Calculated properties

mercury beryllium sulfide (Hg3BeS4) in R-3, no. 148 was studied in r²SCAN+rVV10, where its crystallographic density D_x equals 7.57 g/cc, its energy above the lowest-energy combination of other phases equals 124 meV/atom, its E_coh per atom equals 2.67 eV/atom and its D(E_F) equals 0.00 per eV per atom.
rhenium technetium oxide (Re2TcO6) in P-31m, no. 162 was studied in r2SCAN, where its crystallographic density D_x equals 9.90 g/cc and its E_coh per atom equals 5.89 eV/atom.
titanium tin oxide (TiSnO2) in R-3m, no. 166 was studied in r²SCAN+U+rVV10, where its crystallographic density D_x equals 5.66 g/cc, its energy above the lowest-energy combination of other phases equals 217 meV/atom and its D(E_F) equals 0.35 per eV per atom.
Within r2SCAN, scandium gallium oxide (ScGaO2) in R3m, no. 160 is found to have a crystallographic density D_x of 4.11 g/cc, an energy above the lowest-energy combination of other phases of 376 meV/atom and an E_coh per atom of 5.61 eV/atom.
niobium chromium phosphide (NbCrP3) in Cm, no. 8 was studied in r²SCAN+rVV10, where its crystallographic density D_x equals 5.30 g/cc, its energy above the lowest-energy combination of other phases equals 158 meV/atom, its E_coh per atom equals 4.79 eV/atom and its D(E_F) equals 0.26 per eV per atom.
Within r2SCAN, the Mn-Fe-Ir compound MnFe2Ir in Amm2, no. 38 is found to have a crystallographic density D_x of 11.23 g/cc, an energy above the lowest-energy combination of other phases of 102 meV/atom, an E_coh per atom of 5.06 eV/atom and a D(E_F) of 0.33 per eV per atom.
MoF6·H2O in Cm, no. 8 was studied in r²SCAN+rVV10, where its crystallographic density D_x equals 3.38 g/cc, its energy above the lowest-energy combination of other phases equals 44 meV/atom and its E_coh per atom equals 4.09 eV/atom.
Within r2SCAN, ScHfSi in P4/nmm is found to have a crystallographic density D_x of 6.92 g/cc, an E_coh per atom of 5.65 eV/atom and a D(E_F) of 0.594 per eV per atom.
Within r2SCAN, tungsten oxide (W3O5) in P-1, no. 2 is found to have a crystallographic density D_x of 10.45 g/cc, an energy above the lowest-energy combination of other phases of 125 meV/atom, an E_coh per atom of 6.61 eV/atom and a D(E_F) of 0.18 per eV per atom.
Within r2SCAN, scandium indium nitride (Sc2In2N3) in P4/mmm, no. 123 is found to have a crystallographic density D_x of 5.99 g/cc, an energy above the lowest-energy combination of other phases of 285 meV/atom, an E_coh per atom of 4.88 eV/atom and a D(E_F) of 0.09 per eV per atom.
Within r²SCAN+rVV10, Al2Te2S in Cmc21, no. 36 is found to have a crystallographic density D_x of 3.94 g/cc, an energy above the lowest-energy combination of other phases of 54 meV/atom and an E_coh per atom of 3.84 eV/atom.
Within r²SCAN+U, ZrV2O6 in I4/mmm is found to have a crystallographic density D_x of 4.11 g/cc and an energy above the lowest-energy combination of other phases of 158 meV/atom.
YC3N5 in P21/c, no. 14 was studied in r2SCAN, where its crystallographic density D_x equals 3.61 g/cc, its energy above the lowest-energy combination of other phases equals 29 meV/atom and its E_coh per atom equals 6.20 eV/atom.
the Fe-Pd-Be compound FePd7Be8 in Fd-3m, no. 227 was studied in r2SCAN, where its crystallographic density D_x equals 8.38 g/cc, its energy above the lowest-energy combination of other phases equals 38 meV/atom, its E_coh per atom equals 4.47 eV/atom and its D(E_F) equals 0.15 per eV per atom.
silver chromium vanadium oxide (AgCrVO4) in P4/nmm, no. 129 was studied in r²SCAN+U, where its crystallographic density D_x equals 5.40 g/cc and its energy above the lowest-energy combination of other phases equals 311 meV/atom.
Within r2SCAN, Al3C2 in R-3m is found to have a crystallographic density D_x of 2.91 g/cc, an energy above the lowest-energy combination of other phases of 24 meV/atom, an E_coh per atom of 5.38 eV/atom and a D(E_F) of 0.03 per eV per atom.
rubidium copper vanadium oxide (Rb2CuVO4) in C2/c, no. 15 was studied in r2SCAN, where its crystallographic density D_x equals 3.58 g/cc, its energy above the lowest-energy combination of other phases equals 37 meV/atom and its E_coh per atom equals 4.74 eV/atom.
Within r²SCAN+U, Gd4MgMnCr2O12 in P-1, no. 2 is found to have a crystallographic density D_x of 7.47 g/cc.
vanadium gold beryllium antimonide (VAu5BeSb3) in C2/m, no. 12 was studied in r²SCAN+rVV10, where its crystallographic density D_x equals 11.95 g/cc, its energy above the lowest-energy combination of other phases equals 67 meV/atom, its E_coh per atom equals 3.68 eV/atom and its D(E_F) equals 0.32 per eV per atom.
Zr4Sb2O13 in C2/c, no. 15 was studied in r2SCAN, where its crystallographic density D_x equals 6.08 g/cc, its energy above the lowest-energy combination of other phases equals 19 meV/atom and its E_coh per atom equals 6.28 eV/atom.
Within r²SCAN+rVV10, CoSi2Bi in P-1, no. 2 is found to have a crystallographic density D_x of 7.38 g/cc, an energy above the lowest-energy combination of other phases of 50 meV/atom, an E_coh per atom of 4.56 eV/atom and a D(E_F) of 0.30 per eV per atom.
Within r2SCAN, Ca3LaAlAs4 in P21/c is found to have a crystallographic density D_x of 4.12 g/cc, an energy above the lowest-energy combination of other phases of 27 meV/atom and an E_coh per atom of 4.17 eV/atom.
Within r2SCAN, the Fe-Co-Pt-Ga compound Fe4Co4PtGa in P4/mmm, no. 123 is found to have a crystallographic density D_x of 9.99 g/cc, an energy above the lowest-energy combination of other phases of 103 meV/atom, an E_coh per atom of 4.82 eV/atom and a D(E_F) of 0.41 per eV per atom.
Within r2SCAN, Cu5O4F in P21/m is found to have a crystallographic density D_x of 5.38 g/cc, an energy above the lowest-energy combination of other phases of 36 meV/atom, an E_coh per atom of 4.03 eV/atom and a D(E_F) of 0.08 per eV per atom.